the gas-phase dissociative electron attachment e⁻ + Hf(NMe2)3(OiPr) → Hf(NMe2)3⁻ + OiPr was studied in B2GP-PLYP-D3(BJ)//ωB97X-D3(BJ) (remark: not checked against measurements), where its 0 K thermochemical threshold energy equals 5.28 eV.